First-principles data

formula & space group & case & method & result \\
\hline
Lu2ZnC & P63/mmc, No. 194 & - & DFT (PBEsol) & density of electronic states g(E) within roughly 0.2 eV on either side of the Fermi level 0.939 states/eV per atom; Voigt–Reuss–Hill shear modulus 19.30 GPa; Hill-averaged Young's modulus 53.22 GPa; elastic stiffness c11 137.2 GPa; elastic stiffness c12 51.59 GPa; elastic stiffness c13 57.01 GPa \\
Ba2NiCu & R3m, No. 160 & - & DFT-LDA & density of electronic states g(E) within roughly 0.2 eV on either side of the Fermi level 1.011 states/eV per atom; ⟨vF⟩ 2.682 10⁵ m/s \\
Ag5Pd & R32 & - & r²SCAN+D3(BJ) & density of electronic states g(E) within roughly 0.2 eV on either side of the Fermi level 0.264 states/eV per atom \\
WMoSi3C5 & R3m, No. 160 & - & HSE12s & density of electronic states g(E) within roughly 0.2 eV on either side of the Fermi level 0.259 states/eV per atom \\
LaCoAl5 & P4/mmm, No. 123 & at 6 GPa & WC & density of electronic states g(E) within roughly 0.2 eV on either side of the Fermi level 0.267 states/eV per atom \\
AgNiIn3 & P3m1, No. 156 & - & r2SCAN meta-GGA & density of electronic states g(E) within roughly 0.2 eV on either side of the Fermi level 0.233 states/eV per atom; intraband plasma frequency ωp (isotropic average) 5.323 eV; unscreened plasma energy in the basal plane 5.672 eV; Drude plasma energy ħω_p along the c axis 4.547 eV; ρ × λ (directional average) 17.21 10⁻¹⁶ Ω m²; ρλ perpendicular to the c-axis 15.55 10⁻¹⁶ Ω m² \\
ScAgCuMg & F-43m, No. 216 & - & vdW-DF-cx & density of electronic states g(E) within roughly 0.2 eV on either side of the Fermi level 0.678 states/eV per atom; ⟨vF⟩ 5.095 10⁵ m/s \\
MgLaCu2Zn2 & P-3m1, No. 164 & - & r2SCAN meta-GGA & density of electronic states g(E) within roughly 0.2 eV on either side of the Fermi level 0.666 states/eV per atom \\